OFR2 run on NbB2 [P-3m1, no. 164], Bi substitutional on Nb, substitution level 1/18 (remark: doubtful: it includes the strain energy of another functional's geometry) finished: substitution energy = 8.19 eV
r2SCAN run on tetragonal CsO2, (001) slab, 10.7 Å thick layer finished: density of states within about 0.2 eV of the Fermi level = 2.457 states/eV per atom
HSE06 run on YScRuAg [P4mm, no. 99], (110) slab, 11.7 Å thick layer finished: density of states within about 0.2 eV of the Fermi level = 0.552 states/eV per atom
MVS run on NaMgAsO4 [I-4, no. 82], Mo substitutional on As, substitution level 1/5 finished: net spin moment of the cell = 1.003 μB, largest spin moment on one atom = 0.808 μB
PBEsol run on ReSeTe [F-43m] finished: formation energy = -0.28 eV/atom
PBEsol run on Mg3La3Pt2Pd [P-62m, no. 189] finished: lowest optical phonon at the zone centre (negative if imaginary) = 72.21 cm⁻¹
HSE06 run on hexagonal Sb2Te finished: density of states within about 0.4 eV of the Fermi level = 0.098 states/eV per atom
r2SCAN+D4 run on Au5Ag [P-6m2], Ga substituting for Au (site 3 of 3), 2.22% Ga finished: density of states within about 0.4 eV of the Fermi level = 0.273 states/eV per atom
PET-OMat-S (machine-learned potential) run on PbTe3 [P4/nmm, no. 129], Al substitutional on Pb, substitution level 1/8 finished: substitution energy = 0.12 eV
HISS run on ThZrTiO6 [Cm, no. 8], (010) slab, 7.8 Å thick layer finished: electron affinity = 1.89 eV
HSE06 run on ZnGa5O8 [I-4m2, no. 119], neutral O vacancy (next to 3 Ga and 1 Zn), 28-atom cell, μi = μi(pure element) (remark: doubtful: it includes the strain energy of another functional's geometry) finished: formation energy = 5.05 eV
HSE03 run on Ag6AsPSe8 [Pm, no. 6] finished: calculated band gap = 0.92 eV